| crystal | system | theory | remark | vacuum level of the positively polarized surface relative to the negatively polarized surface [eV] |
|---|---|---|---|---|
| a free-standing (011) film of 8 cation layers cut from polar orthorhombic (Pca21) Hf0.5Zr0.5O2 | polar axis c, Hf and Zr in alternate planes, with 3 × (O replaced by NH) on each face per 37 Å² cell | HSE06 on r²SCAN+rVV10 geometries | not checked against measurements; it may have no barrier to the lower form; sensitive to the arrangement of H; only metastable | -0.82 |
| slab model of the orthorhombic Pca21 HfO<sub>2</sub> (111) surface (free-standing, 5 cation layers) | top and bottom surfaces each losing 2 O per 45 Å² cell and gaining 2 F per O lost, polar direction c | LDA on r²SCAN+rVV10 geometries | not checked against measurements; it may have no barrier to the lower form; only metastable | -1.49 |
| a free-standing (011) film of 8 cation layers cut from polar orthorhombic (Pca21) ZrO2 | polar axis c, with 3 H2O taken up on each face per 38 Å² cell | LDA on r²SCAN+rVV10 geometries | not checked against measurements; sensitive to the arrangement of H | -1.89 |